Computed values

Within rev-vdW-DF2, atomic Cu adsorbed on Al-terminated θ-CuAl2(001) precovered with 9.6 Cl per nm² (periodic surface cell of 1.46 square nanometres) (remark: the surface itself rearranges; the layer rearranges into a lower form than its reference; an adsorbed atom has sunk below the surface; an adsorbed state may be short-lived; may include a further rebuilding of the surface) is found to have a minimum adsorbate–surface Cu–Al distance of 2.44 angstrom and a shortest bond between an Cu atom of the adsorbate and an Cu atom of the surface of 2.53 angstrom.